compound	symmetry	case	theory	remark	result
alpha-Al2O3	-	pair made of the hydrogen interstitial and substitutional silicon on the aluminum site, charge 0, atom: O with 1 Si at 1.75 Å and 3 Al at 1.91 to 2.05 Å, 1.8 Å from the defect	HSE06 ΔSCF on r²SCAN geometries	such values missed their lab check	O 1s XPS chemical shift relative to the defect-free host 0.89 eV
amorphous SiO2 with an amorphous HfO2 overlayer	-	O atom (bonded to 1 Si at 1.62 Å and 2 Hf at 2.20 to 2.22 Å; 2.5 Å from the defect's centre; 0.2 Å into the amorphous HfO2 from the interface) at an O vacancy with added F (charge -1; 1.6 Å into the amorphous HfO2 from the interface) in a stack	r²SCAN ΔSCF on HSE06 geometries	atoms' shifts narrowly missed their lab check; one small model of the interface; includes a wider rearrangement of the stack; atoms move off their sites	O 1s binding energy shift relative to the average inside the defect-free amorphous HfO2 0.32 eV
β-Ga2O3	C2/m	Mo on Ga's site, charge +3, on the Ga site with 4 O at 1.84 to 1.87 Å, atom: O with 1 Mo at 1.75 Å and 2 Ga at 2.20 to 2.21 Å, 1.8 Å from the defect	HSE06 ΔSCF on r²SCAN geometries	such values missed their lab check	oxygen 1s core-electron binding energy minus its value at the same site in the defect-free lattice 2.65 eV; O 1s core-level binding energy shift relative to the average over O sites in the perfect crystal 2.42 eV
amorphous Ga-Zn-O with Ga:Zn = 1:2	-	O atom (neighbours Ga at 1.89 Å (which has 4 O), Ga at 1.90 Å (5 O), Zn at 2.01 Å (4 O), Zn at 2.45 Å (5 O)), pristine, quenched model 1	r²SCAN ΔSCF	not checked against measurements; a learned potential made the glass	O 1s core-level shift (CLS) from the mean O binding energy in the pristine film 0.00 eV
rutile GeO2	P42/mnm	substitutional tungsten on the germanium site, charge +2, atom: O with 1 W at 1.90 Å and 2 Ge at 1.95 to 1.98 Å, 1.9 Å from the defect	r²SCAN ΔSCF	such values missed their lab check	O 1s XPS chemical shift relative to the defect-free host 1.05 eV; initial-state component of the oxygen 1s XPS chemical shift, referenced to the defect-free host 1.50 eV; ΔEB(O 1s) due to final-state effects (vs. the pristine host) -0.45 eV
amorphous In2O3 with an amorphous HfO2 overlayer	-	O atom (bonded to 3 In at 2.05 to 2.16 Å; 2.5 Å from the defect's centre; 2.7 Å into the amorphous In2O3 from the interface) at an O vacancy with added NH (charge +2; 1.3 Å into the amorphous In2O3 from the interface) in a stack	HSE06 ΔSCF	atoms' shifts narrowly missed their lab check; one small model of the interface; includes a wider rearrangement of the stack	O 1s binding energy shift relative to the average inside the defect-free amorphous In2O3 0.04 eV
alpha-quartz SiO2	P3221	interstitial H next to interstitial O, charge -1, atom: O with 2 Si at 1.58 to 1.72 Å, part of the defect	r²SCAN ΔSCF	such values missed their lab check	O 1s XPS chemical shift relative to the defect-free host -2.65 eV; initial-state component of the oxygen 1s XPS chemical shift, referenced to the defect-free host -2.49 eV; ΔEB(O 1s) due to final-state effects (vs. the pristine host) -0.16 eV
clean bixbyite Y2O3(111) surface	-	O atom (in ClMoO2; bonded to Mo, and to Y of the surface) of reacted MoO2Cl2 (split into ClMoO2 (on O and Y) and Cl (on Y)), areal coverage of 0.52 per square nanometer	HSE06 ΔSCF on r²SCAN+rVV10 geometries	not checked against measurements; other products may be lower; less sure, as electrons probably drifted into a level that the hole pulls down	O 1s binding energy minus that of O bonded to Mo in gaseous MoO2Cl2 -3.48 eV
(001)Si/SiO2 structure (model no. 2)	-	O atom (bonded to 2 Si at 1.61 to 1.72 Å with an angle of 146°; 3.3 Å from the defect's centre; 0.8 Å into the Si from the interface) at interstitial H (charge -1; 3.1 Å into the Si from the interface) in a stack	r²SCAN ΔSCF on HSE06 geometries	atoms' shifts narrowly missed their lab check; one small model of the interface	O 1s core-level shift relative to the same atom in the defect-free structure -1.11 eV
bixbyite In2O3	-	substitutional phosphorus on the indium site, charge +2, on the In site with 6 O at 2.13 to 2.23 Å, atom: O with 1 P at 1.59 Å and 3 In at 2.37 to 2.44 Å, 1.6 Å from the defect	r²SCAN ΔSCF	such values missed their lab check	O 1s XPS chemical shift relative to the defect-free host 2.30 eV; initial-state component of the oxygen 1s XPS chemical shift, referenced to the defect-free host 1.64 eV; ΔEB(O 1s) due to final-state effects (vs. the pristine host) 0.66 eV
Al2O3 on GaN(0001)	-	O atom (bonded to 3 Al at 1.72 to 1.89 Å; 3.7 Å from the defect's centre; 2.9 Å into the amorphous Al2O3 from the interface at the Ga face (0001) of GaN) at an O vacancy (charge 0; 2.7 Å into the amorphous Al2O3 from the interface at the Ga face (0001) of GaN) in a stack	HSE06 ΔSCF	atoms' shifts narrowly missed their lab check; one small model of the interface; the glass has partly ordered	O 1s core-level shift relative to the same atom in the defect-free structure -0.05 eV
amorphous phase of In-Ga-Zn-O with 1:3:6 cation stoichiometry	-	O atom (neighbours Ga at 1.85 Å (which has 4 O), Zn at 2.00 Å (4 O), Zn at 2.03 Å (3 O), In at 2.32 Å (5 O); 2.37 Å from the defect) at an O vacancy holding one H (charge -1; as H on metal; the missing O was bonded to 2 Ga and 2 Zn; nearest metals Ga at 1.8 Å, Ga at 2.2 Å, Zn at 2.4 Å, Zn at 2.6 Å and Zn at 2.9 Å)	HSE06 ΔSCF on r²SCAN geometries	not checked against measurements; a learned potential made the glass; metals trap two of the electrons, and in HSE06 such forms are almost never as stable as charge +1; without the cell's charged background, about 0.2 eV higher per unit of positive charge	O 1s core-level shift (CLS) from the mean O binding energy in the pristine film -0.09 eV
amorphous In-Ga-O with In:Ga = 3:1	-	O atom (of a hydroxyl; neighbours In at 2.15 Å (which has 6 O), In at 2.27 Å (5 O); H at 0.967 Å; 0.97 Å from the defect) at interstitial H (charge -1; as a hydroxyl; nearest metals In at 2.5 Å, In at 2.7 Å, In at 2.7 Å, In at 2.7 Å and In at 2.8 Å)	r²SCAN ΔSCF	a learned potential made the glass; it may ionize in a larger cell; metals trap two of the electrons, and in HSE06 such forms are almost never as stable as charge +1; without the cell's charged background, about 0.2 eV higher per unit of positive charge	O 1s core-level shift (CLS) from the mean O binding energy in the pristine film 0.57 eV
amorphous HfO2 between TiN(001) electrodes with 5.2 more O per nm²	-	O atom (bonded to 4 Hf at 2.03 to 2.54 Å; 0.2 Å from the defect's centre; 4.2 Å into the amorphous HfO2 from the electrode's outer plane) at an O vacancy (4.2 Å into the amorphous HfO2 from the electrode's outer plane) in a stack	PBEsol ΔSCF on r²SCAN geometries	atoms' shifts narrowly missed their lab check; one small model of the interface; the stack has a lower, rebuilt form; includes a wider rearrangement of the stack; atoms move off their sites; the defect has rebonded away from its first site; the shift's zero is unsure by a few tenths of an eV	shift in the oxygen 1s core-electron binding energy from its mean between 3 and 5.5 Å from the metal in defect-free amorphous HfO2 0.37 eV; initial-state O 1s binding-energy shift with respect to the mean peak position 3–5.5 Å from the metal in amorphous HfO2 without the defect 0.33 eV; final-state contribution to the O 1s core-level shift relative to the average line 3 to 5.5 Å from the metal in defect-free amorphous HfO2 0.04 eV
low-density a-InGaZnO4 model with ρ = 5.24 g·cm⁻³	-	O atom (neighbours Ga at 1.84 Å (which has 4 O), Zn at 1.91 Å (4 O), Zn at 2.01 Å (3 O); 3.02 Å from the defect) at interstitial H (charge -1; as H on metal; nearest metals Zn at 1.7 Å, Zn at 1.8 Å, Ga at 3.3 Å, In at 3.5 Å and In at 3.6 Å)	r²SCAN ΔSCF	not checked against measurements; a learned potential made the glass; usually not the lowest form at this charge; includes a lasting rearrangement of the glass; without the cell's charged background, about 0.2 eV higher per unit of positive charge	O 1s core-level shift (CLS) from the mean O binding energy in the pristine film 0.22 eV
amorphous In-Ga-O with In:Ga = 1:1	-	O atom (neighbours In at 2.14 Å (which has 5 O), In at 2.19 Å (6 O), In at 2.23 Å (6 O), In at 2.26 Å (6 O); 2.36 Å from the defect) at an O vacancy (charge +2; the missing O was bonded to 2 In and 1 Ga; nearest metals In at 2.1 Å, Ga at 2.5 Å, In at 2.6 Å, In at 3.2 Å and In at 3.3 Å)	HSE06 ΔSCF on r²SCAN geometries	not checked against measurements; a learned potential made the glass; includes a lasting rearrangement of the glass; without the cell's charged background, about 0.2 eV higher per unit of positive charge	O 1s core-level shift (CLS) from the mean O binding energy in the pristine film 0.43 eV
pristine Mo(110)	-	O atom (bonded to H and C, and to Mo of the surface) of intact adsorbed acetic acid, areal coverage of 0.89 per square nanometer	RPBE ΔSCF on r²SCAN+rVV10 geometries	not checked against measurements	O 1s CLS with the bare substrate's work function added, vs. gaseous AcOH (O site bonded to H and C) -2.07 eV
hexagonal La2O3	P-3m1	substitutional antimony on the lanthanum site, charge 0, atom: O with 1 Sb at 2.05 Å and 3 La at 2.43 Å, 2.1 Å from the defect	r²SCAN ΔSCF	such values missed their lab check	oxygen 1s core-electron binding energy minus its value at the same site in the defect-free lattice 0.60 eV; O 1s core-level binding energy shift relative to the average over O sites in the perfect crystal 0.73 eV; initial-state component of the oxygen 1s XPS chemical shift, referenced to the same crystallographic site in the defect-free host 0.49 eV; final-state contribution to the O 1s core-level shift relative to the same site in the perfect crystal 0.11 eV
H-terminated Si0.5Ge0.5(100)-(2×1) (one H per dimer atom)	-	O atom (in CH3O2; bonded to C, and to Si of the surface) of reacted HCOOH (turned into CH3O2 (with H from the slab, on Si)), areal coverage of 0.82 per square nanometer	PBEsol ΔSCF on r²SCAN+rVV10 geometries	not checked against measurements; one random arrangement of the alloy; other products may be lower	O 1s binding energy minus that of O bonded to C in gaseous HCOOH -2.59 eV
pristine Rh(111)	-	O atom (bonded to C, and to Rh of the surface) of intact adsorbed acetic acid, areal coverage of 1.01 per square nanometer	PBEsol ΔSCF on r²SCAN+rVV10 geometries	not checked against measurements	O 1s XPS chemical shift referenced to O bonded to C in the free AcOH molecule after addition of the adsorbate-free surface's work function -0.84 eV
bare RuAl(110)	-	O atom (bonded to H and O) of intact adsorbed H2O2, coverage 1.00 per nm²	PBEsol ΔSCF on r²SCAN+rVV10 geometries	not checked against measurements; at best metastable, as a reacted form is lower	O 1s BE shift from O bonded to H and O in H2O2 vapor, with the adsorbate-free surface's WF added -4.56 eV
amorphous SiO2 layer between (110)-oriented tungsten electrodes with an additional 1.8 oxygen atoms per square nanometre	-	O atom (bonded to 2 Si at 1.62 to 1.64 Å with an angle of 130°; 4.7 Å into the amorphous SiO2 from the electrode's outer plane) in a stack	LAK ΔSCF on r²SCAN geometries	atoms' shifts narrowly missed their lab check; one small model of the interface; the stack has a lower, rebuilt form; the shift's zero is unsure by a few tenths of an eV	O 1s binding energy shift relative to the average in amorphous SiO2 at 3 to 5.5 Å from the metal 0.08 eV
C-type Sc2O3	-	pair made of an oxygen vacancy and an oxygen vacancy, charge 0, atom: O with 4 Sc at 2.10 to 2.15 Å, 2.7 Å from the defect	HSE06 ΔSCF on r²SCAN geometries	such values missed their lab check	O 1s XPS chemical shift relative to the defect-free host -0.05 eV
HfO2-on-silicon system with (001) substrate orientation	-	O atom (bonded to 3 Hf at 2.09 to 2.12 Å; 3.2 Å from the defect's centre; 2.4 Å into the amorphous HfO2 from the interface) at a Si dangling bond (backed by three Si) with added Cl (charge 0; 0.3 Å into the amorphous HfO2 from the interface) in a stack	PBEsol ΔSCF on HSE06 geometries	atoms' shifts narrowly missed their lab check; one small model of the interface	O 1s binding energy shift relative to the average inside the defect-free amorphous HfO2 -0.17 eV; initial-state contribution to the O 1s core-level shift relative to the mean line position inside defect-free amorphous HfO2 -0.06 eV; O 1s final-state shift, referenced to the mean peak position in the interior of the pristine amorphous HfO2 -0.11 eV